Computed values

| Compound | Space group | System | Method | Result |
|---|---|---|---|---|
| Li3TlCl2 | P-3m1 | - | r2SCAN+rVV10, from the optical spectrum | free-carrier plasma energy 4.01 eV |
| KNaSn2O3 | P1 | - | PBEsol | potential well depth ΔE of the polar state 6.6 meV atom⁻¹; polarization switching barrier 6.6 meV atom⁻¹ |
| LaNiAs | P63/mmc | - | PBEsol | mean atomic volume 19.9 Å3/atom |
| TlIF6 | R-3 | - | HSE06 | calculated band gap Eg 4.39 eV |
| KBa4As3O | I4/mcm | - | r2SCAN+rVV10 | crystal density 4.95 g/cm^3; E_coh per atom 4.03 eV/atom |
| LiSbSCl2 | Cmcm | - | r2SCAN+rVV10 | mean atomic volume 21.8 Å3/atom |
| ThScIn6 | Fm-3m | element: Sc | PET-MAD, harmonic (on a structure that the potential relaxed and DFT didn't) | lowest zone-center optical phonon frequency (MLIP, imaginary shown as negative) 49 cm-1; highest Γ-point phonon frequency without LO-TO splitting (machine-learning potential) 162 cm-1; MLIP-predicted frequency of the softest cell-doubling mode (negative for an unstable mode) 41 cm-1; wavenumber of the largest imaginary mode from a machine-learned force field (written as negative, 0 if absent) 0 cm-1; maximum phonon frequency (machine-learning potential) 162 cm-1; MLIP-predicted mean phonon wavenumber 96 cm-1 |
| CaNi2P2 | I4/mmm | - | r²SCAN | plasma energy ħω_p (r2SCAN) 4.70 eV; line resistivity at 8 nm linewidth and 300 K (square cross-section, r2SCAN) 20.4 μΩ-cm; ρph(77 K) from Ziman's formula with r2SCAN 1.79 μΩ-cm; temperature coefficient of the phonon-limited resistivity at 300 K in r2SCAN 0.38 % per K; electron transport lifetime τtr at 300 K (Drude model, r2SCAN) 15.7 fs; ρ_max/ρ_min over crystal directions 1.91 |